formula; symmetry; system; functional; remark; result
ErNi4B (erbium nickel boride); P6/mmm, #191; (10-11) slab, no spin; r2SCAN meta-GGA; -; work function Φ 3.9 eV
NiTiB6N6F6; P-3, #147; -; r2SCAN+rVV10; the magnetic order is undecided; "maximum on-site magnetic moment 1.72 μB; net magnetization 0.12 T"
Ba4TiIr2O12; P63mc; -; HSE06 hybrid DFT; -; calculated smallest direct band-gap energy Eg,dir 1.92 eV
Ag2Ta2Se5; P1; -; r2SCAN+rVV10; -; calculated band-gap energy 0.0 eV